[r2SCAN] HfPdPtCu in I-4m2: spectral position of the reflectivity minimum = 560 nm, reflectance at the dip = 49 %
[r2SCAN] BaPd3F9 in C2221: Ba 5p orbital occupancy per atom = 5.9, centroid of the occupied Ba 5p PDOS (E_VBM = 0) = -10.49 eV, Pd 4d orbital occupancy per atom = 8.2, centroid of the occupied Pd 4d PDOS (E_VBM = 0) = -2.49 eV, F 2p orbital occupancy per atom = 5.6, centroid of the occupied F 2p PDOS (E_VBM = 0) = -3.96 eV
[r2SCAN] rubidium potassium cadmium hydride RbKCdH4 in No. 63: heat of formation = -0.22 eV/atom
[r2SCAN] Sc-Cu-In compound Sc6Cu5In in No. 65: average Bader volume of Sc = 11.9 Å3, average Bader volume of Cu = 23.1 Å3, average Bader volume of In = 28.4 Å3
[r2SCAN] Ce-Au-Cd compound CeAuCd in No. 189: Re(ε) at 633 nm = -5.5, imaginary part of the dielectric function at 633 nm = 16
[r²SCAN+rVV10] C18F16 in No. 2: heat of formation = -0.86 eV/atom
[r2SCAN] TaNiGe in P4/nmm: abs(C_Q) for Ni = 2.20 MHz, frequency of the uppermost Ni NQR line = 1.10 MHz, principal component of the electric field gradient at the germanium site = -0.01 ×10²¹ V/m²
[r2SCAN] MnCoZnGa in I-42m: magnetic moment per atom = 1.01 μB per atom
[r²SCAN+rVV10] rubidium nickel protactinium selenide RbNiPaSe3 in No. 63: distance between the nearest nickel and selenium atoms = 2.39 angstrom, distance between the nearest protactinium and selenium atoms = 2.76 angstrom, distance between the nearest rubidium and selenium atoms = 3.37 angstrom
[HSE06] rubidium calcium cadmium fluoride Rb3Ca2CdF9 in No. 164: calculated direct gap E_g^dir = 7.61 eV, calculated band gap in the presence of spin-orbit coupling = 7.50 eV
[r²SCAN+rVV10] C11H12N2S in No. 2: distance between the nearest carbon and hydrogen atoms = 1.08 angstrom, distance between the nearest carbon and nitrogen atoms = 1.32 angstrom, distance between the nearest carbon and sulfur atoms = 1.74 angstrom
[r²SCAN+rVV10] CaCm2Te4 in No. 10: net magnetic moment = 0.00 μB per formula unit
[r2SCAN] barium beryllium uranium sulfide BaBeUS4 in No. 11: hole effective mass along [010] = 2.0 m_e, valence-band hole effective mass at an angle of 8° to a = 6.0 m_e, m_h* (8° from c*) = 12 m_e
[r2SCAN] Sn2(SO4)3 in No. 2: C44 = 19.3 GPa, C55 = 22.0 GPa, C66 = 25.9 GPa, C14 = -4.4 GPa, C15 = 0.3 GPa, C16 = -4.2 GPa
[r2SCAN] hafnium zirconium tantalum nitride Hf3Zr2TaN6 in No. 12: heat of formation = -1.76 eV/atom
[r2SCAN] MgRhPt6 in P4/mmm: Rh spin moment magnitude (with SOC) = 0.85 μ_B, Pt spin moment magnitude (with SOC) = 0.21 μ_B, total spin magnetic moment with spin-orbit coupling = 2.04 μB per formula unit
[r²SCAN+rVV10] lithium lead uranium selenide Li3Pb2USe6 in No. 12: distance between the nearest lithium and selenium atoms = 2.72 angstrom, distance between the nearest uranium and selenium atoms = 2.75 angstrom, distance between the nearest lead and selenium atoms = 3.02 angstrom
[r2SCAN] lanthanum nickel indium antimonide La2Ni4InSb3 in No. 115: distance between the nearest nickel and antimony atoms = 2.51 angstrom, distance between the nearest nickel and indium atoms = 2.58 angstrom, distance between the nearest lanthanum and nickel atoms = 3.30 angstrom
[HSE06] europium bismuth hydride Eu2BiH in No. 129: calculated bandgap = 0.28 eV
[r2SCAN] tin niobium sulfide SnNbS2 in No. 187: density of states at the Fermi level = 0.25 per eV per atom
[r²SCAN+U] Li4NiSeO6 in No. 5: cell volume per atom = 8.6 Å³ per atom
[r2SCAN] Sc4Co3Sb4 in Pm: total DOS at the Fermi energy calculated with SOC = 0.31 per eV per atom
[r2SCAN] Zr8Sn4CN3 in No. 164: C 2p orbital occupancy per atom = 3.2, occupied C 2p band centre relative to E_F = -3.45 eV, N 2p orbital occupancy per atom = 4.0, occupied N 2p band centre relative to E_F = -5.50 eV
[r2SCAN] Y-Ru-Al-Sn compound Y3RuAl3Sn2 in No. 189: ρλ along the worst axis = 61.6 ×10⁻¹⁶ Ω m²